First-principles data

crystal; case; functional; remark; result
Si(001)-(2×1)-Cl surface with SB steps (rebonded); "reaction Si2H6(g) + Cl* → SiH3* + SiH3Cl(g) (exchange with a surface group; the two bonds swap partners) at a surface Si atom that is rebonded to a step, 4.73 nm² slab cell"; HSE06-D3(BJ)//r2SCAN+rVV10 with a ωB97M-V cluster correction; "not checked against measurements; other bonds change too; the product isn't quite the equation's"; "reaction energy ΔE, separated reactants → separated products -0.37 eV; reaction energy excluding product desorption (separated reactants to adsorbed products) 1.27 eV"
gas-phase ion-pair formation e⁻ + ZnEt2(PMe3) → ZnEt(PMe3)⁺ + C2H5⁻ + e⁻; -; ωB97M-V//ωB97X-D3(BJ); not checked against measurements; reaction threshold energy from thermochemistry at 0 K 7.51 eV